{"formula": "CsLiZnF₆", "sg": "P312", "case": "+4.5% shear strain between [11-20] and [1-100]", "xc": "DFT-PBEsol", "density of states within about 0.2 eV of the Fermi level [states/eV per atom]": 1.158, "energy relative to the unstrained cell [meV/atom]": 0.625, "shear stress [GPa]": 0.305}